{"formula": "F18 Ge2 Mn1 Tl6", "sg": "P3̄m1", "xc": "PBE+U", "formation energy [eV per atom]": -2.47}